First-principles data

Al substituting for Hf at the (011) twin boundary in monoclinic HfO2, Hf-site substitutional, d = 2.2 Å from the boundary plane, q = -1, 1 solute per 1.13 nm² of boundary area; r2SCAN (remark: not checked against measurements; no finite-size charge correction; the two grains differ in potential); energy change on moving the solute from a substitutional site in bulk HfO2 to the segregation site: -0.52 eV